According to LAK on r²SCAN geometries, a Zn atom (neighbours O at 1.89, 1.90, 1.98 and 2.25 Å; nearest metal Ga at 2.70 Å; 4.62 Å from the defect) at an O vacancy (charge +1; the missing O was bonded to 1 In, 1 Ga and 1 Zn; nearest metals Ga at 1.5 Å, Zn at 2.0 Å, In at 2.4 Å, Zn at 3.0 Å and In at 3.6 Å) in amorphous InGaZnO4 with a low mass density of 5.24 g cm⁻³ (remark: a learned potential made the glass; this form is never the stable one in HSE06) has a s-orbital spin population in the atom's PAW sphere of 0.005 electrons, a p contribution to the atom's net spin in its projector augmented-wave (PAW) sphere of 0.005 electrons and a d component of the site-projected spin magnetisation (PAW sphere) of 0.002 electrons.
According to r²SCAN+rVV10, EtNH2 adsorbed on α-cristobalite SiO2(101) with 2.4 OSiMe3 and 2.4 OH per nm² (coverage 0.61 per nm², intact) (remark: distant slab atoms move, so it may depend on the cell's size; one of several forms of this termination) has a q_ads (Bader, net) of 0.09 e and a vacuum level shift ΔE_vac due to adsorption of -0.21 eV.